Pt1 Se4 Ta1 in #10 by PBE+D3(BJ) -> formation energy from the elements -0.4 eV atom⁻¹
Ba2 In1 O6 Sb1 in #123 by DFT (LDA) -> formation energy from the elements -2.4 eV atom⁻¹
Ba2 O9 Sr1 Zr3 in #25 by MACE-MPA-0 (machine-learned potential) -> formation energy from the elements -3.4 eV atom⁻¹
Hf1 O8 Si2 Ti1 in #71 by DFT-r2SCAN -> formation energy from the elements -3.1 eV atom⁻¹